the transition state of the gas-phase ligand exchange ZnH(C2H5) + SiH4 → ZnH2 + SiH3CH2CH3, singlet path
functional: ωB97X-D3(BJ)
Zn···C separation in the bond undergoing cleavage: 2.13 Å
Mayer bond order for the Zn-C bond being cleaved: 0.50
Si···H separation in the bond undergoing cleavage: 1.66 Å
Mayer bond order for the Si-H bond being cleaved: 0.54
r_Zn–H (forming bond): 1.77 Å
Mayer bond order (MBO) of the Zn–H bond being formed: 0.38